* Rb₂IF (No. 123): WC (remark: doubtful: it includes the strain energy of another functional's geometry) energy of mixing from RbI and RbF in the Fm-3m structure 234.3 meV/atom
* Rb₄I₃F (No. 221): LDA (remark: doubtful: the cell and its end members may not have kept one structure) energy of mixing from RbI and RbF in the Fm-3m structure 167.9 meV/atom